DFT results

Crystal; System; Functional; Remark; Result
α-cristobalite SiO2(101) with 4.9 single silanols per nm²; "reaction O-SiHMe2* + H2O → O-SiMe2(OH)* + H2 (co-reactant's ligand exchange; following O-H* + SiH2Me2 → O-SiHMe2* + H2; the grafted Si is bonded to one O of the surface), 1.63 nm² cell"; transition-state theory on HSE06-D3(BJ)//r2SCAN+rVV10; r2SCAN+rVV10 missed its lab check on barriers; "log10 of the rate of crossing the barrier in s⁻¹ (from the gas at 1 Torr, per free site, 100 °C) -11.0; log10 of the rate of crossing the barrier in s⁻¹ (from the gas at 1 Torr, per free site, 200 °C) -8.7; log10 of the rate of crossing the barrier in s⁻¹ (from the gas at 1 Torr, per free site, 300 °C) -7.2; log10 of the rate of crossing the barrier in s⁻¹ (from the gas at 1 Torr, per free site, 400 °C) -6.2; log10 of the rate constant of crossing the barrier in s⁻¹ (from the adsorbed state, 100 °C) -8.8; log10 of the rate constant of crossing the barrier in s⁻¹ (from the adsorbed state, 200 °C) -4.9"
NH2/NH-terminated a-Si3N4 (4.3 NH2 nm⁻², 4.3 NH nm⁻²); etch step (*N)3SiF + HCl(g) → (*N)2SiClF + *NH (HCl breaking the Si-N back bond), at the Si that starts bonded to F at 1.60, N at 1.73, N at 1.76 and N at 1.78 Å, whose 1.73 Å bond breaks, 1.16 nm² cell; transition-state theory on rev-vdW-DF2//r2SCAN+rVV10; "r2SCAN+rVV10 missed its lab check on barriers; a higher saddle may lie on the way; a lower path may exist; its edge-sharing tetrahedra may be unusually reactive; one patch of a glass that a learned potential made; one site of one small amorphous model; the surface is metastable, as it has a lower form"; "log10 of the rate of crossing the barrier in s⁻¹ (from the gas at 1 Torr, per free site, 250 °C) -3.9; log10 of the rate of crossing the barrier in s⁻¹ (from the gas at 1 Torr, per free site, 600 °C) -1.5"
amorphous Si2N2O with 1.7 NH2, 3.4 OH and 3.4 NH per nm²; etch step (*N)(*O)2SiF + HF(g) → (*N)(*O)SiF2 + *OH (HF breaking the Si-O back bond, with a neighbouring group of the surface as the proton's relay), at the Si that starts bonded to F at 1.59, O at 1.62, O at 1.62 and N at 1.70 Å, whose 1.62 Å bond breaks, 1.18 nm² cell; transition-state theory on HSE06-D3(BJ)//r2SCAN+rVV10; "r2SCAN+rVV10 missed its lab check on barriers; its edge-sharing tetrahedra may be unusually reactive; one patch of a glass that a learned potential made; one site of one small amorphous model; the saddle may be that of another motion; the surface is metastable, as it has a lower form"; "log10 of the rate of crossing the barrier in s⁻¹ (from the gas at 1 Torr, per free site, 250 °C) -9.9; log10 of the rate of crossing the barrier in s⁻¹ (from the gas at 1 Torr, per free site, 600 °C) -4.8; log10 of the rate constant of crossing the barrier in s⁻¹ (from the adsorbed state, 25 °C) -21.6; log10 of the rate constant of crossing the barrier in s⁻¹ (from the adsorbed state, 250 °C) -6.7; log10 of the rate constant of crossing the barrier in s⁻¹ (from the adsorbed state, 600 °C) 1.2"
otherwise H-covered Ge(001) with a (2×1) reconstruction; reaction SiH2Br2(g) → SiH2Br* + Br* (dissociative adsorption) at the two atoms of one dimer (bare Ge and bare Ge), 2.56 nm² cell; transition-state theory on HSE06-D3(BJ)//r2SCAN+rVV10 with a ωB97M-V cluster correction; "r2SCAN+rVV10 missed its lab check on barriers; a barrierless path may exist"; "log10 of the rate of crossing the barrier in s⁻¹ (from the gas at 1 Torr, per free site, 300 °C) 2.4; log10 of the rate of crossing the barrier in s⁻¹ (from the gas at 1 Torr, per free site, 400 °C) 2.2; log10 of the rate of crossing the barrier in s⁻¹ (from the gas at 1 Torr, per free site, 500 °C) 2.0; log10 of the rate constant of crossing the barrier in s⁻¹ (from the adsorbed state, 300 °C) 9.3; log10 of the rate constant of crossing the barrier in s⁻¹ (from the adsorbed state, 400 °C) 9.6; log10 of the rate constant of crossing the barrier in s⁻¹ (from the adsorbed state, 500 °C) 9.9"
fluorinated monoclinic HfO2(-111), with 18.3 F per nm²; ligand transfer F* + SiHCl(CH3)2 → H* + SiFCl(CH3)2, which hands H to a top Hf atom (originally bonded to 5 F and 3 O), 1.31 nm² cell; transition-state theory on rev-vdW-DF2//r2SCAN+rVV10; "r2SCAN+rVV10 missed its lab check on barriers; the products lie above the transition state; the starting site has a lower form; the surface is metastable, as it has a lower form"; "log10 of the rate of crossing the barrier in s⁻¹ (from the gas at 1 Torr, per free site, 150 °C) -8.6; log10 of the rate of crossing the barrier in s⁻¹ (from the gas at 1 Torr, per free site, 250 °C) -7.1; log10 of the rate of crossing the barrier in s⁻¹ (from the gas at 1 Torr, per free site, 350 °C) -6.0; log10 of the rate constant of crossing the barrier in s⁻¹ (from the adsorbed state, 150 °C) -1.5; log10 of the rate constant of crossing the barrier in s⁻¹ (from the adsorbed state, 250 °C) 1.0; log10 of the rate constant of crossing the barrier in s⁻¹ (from the adsorbed state, 350 °C) 2.7"
hydroxylated hexagonal La2O3(0001) (10.0 OH nm⁻²); "reaction O-AlMe2* + H2O → O-AlMe(OH)* + CH4 (co-reactant's ligand exchange; following O-H* + AlMe3 → O-AlMe2* + CH4; the grafted Al is bonded to one O and one OH of the surface), 1.20 nm² cell"; transition-state theory on r2SCAN+rVV10; "this method missed its lab check on barriers; a higher saddle may lie on the way; the barrier may be largely the molecule's release from another site"; "log10 of the rate of crossing the barrier in s⁻¹ (from the gas at 1 Torr, per free site, 200 °C) 1.2; log10 of the rate of crossing the barrier in s⁻¹ (from the gas at 1 Torr, per free site, 300 °C) 1.3; log10 of the rate of crossing the barrier in s⁻¹ (from the gas at 1 Torr, per free site, 400 °C) 1.4; log10 of the rate constant of crossing the barrier in s⁻¹ (from the adsorbed state, 100 °C) -1.3; log10 of the rate constant of crossing the barrier in s⁻¹ (from the adsorbed state, 200 °C) 1.7; log10 of the rate constant of crossing the barrier in s⁻¹ (from the adsorbed state, 300 °C) 3.7"
Si0.5Ge0.5(100)-(2×1) with one F per dimer atom; "etch step F2(g) → F (on a further Ge) + F (on its neighbour Ge and a further Ge), with the surface's Ge-Ge parted (the first reaction of F2 near the Si-Ge back bond of (*Ge)2SiF2; once the site has reacted with 1 F2), near the site: one Ge atom starts bonded to Si at 2.37, Ge at 2.43, Ge at 2.44, Ge at 2.44 Å, 1.22 nm² cell"; transition-state theory on rev-vdW-DF2//r2SCAN+rVV10; "r2SCAN+rVV10 missed its lab check on barriers; another bond may react more easily; one random arrangement of the alloy"; "log10 of the rate of crossing the barrier in s⁻¹ (from the gas at 1 Torr, per free site, 25 °C) 4.4; log10 of the rate of crossing the barrier in s⁻¹ (from the gas at 1 Torr, per free site, 250 °C) 4.0; log10 of the rate of crossing the barrier in s⁻¹ (from the gas at 1 Torr, per free site, 600 °C) 3.9"
H-terminated 4H-SiC(0001) with one H per surface Si; reaction Si-H* + AlMe3 → Si-AlMe2* + CH4 (ligand exchange on a hydrogen-ended surface), 0.98 nm² cell; transition-state theory on r2SCAN+rVV10; "not checked against measurements; on the hexagonally stacked one of this polytype's two terraces"; "log10 of the rate of crossing the barrier in s⁻¹ (from the gas at 1 Torr, per free site, 100 °C) -17.1; log10 of the rate of crossing the barrier in s⁻¹ (from the gas at 1 Torr, per free site, 200 °C) -13.6; log10 of the rate of crossing the barrier in s⁻¹ (from the gas at 1 Torr, per free site, 300 °C) -11.3; log10 of the rate of crossing the barrier in s⁻¹ (from the gas at 1 Torr, per free site, 400 °C) -9.6; log10 of the rate constant of crossing the barrier in s⁻¹ (from the adsorbed state, 100 °C) -9.4; log10 of the rate constant of crossing the barrier in s⁻¹ (from the adsorbed state, 200 °C) -5.0"